First-principles data

Task: estimate the MS-PBEl result for BiTiO3 (space group P63/mmc).
Answer: density of states within about 0.2 eV of the Fermi level 0.491 states/eV per atom

Q: What does rev-vdW-DF2 give for LaZn2GaAl (space group Imm2) (+1% biaxial strain in the (001) plane)?
A: The density of states within about 0.2 eV of the Fermi level is 0.306 states/eV per atom.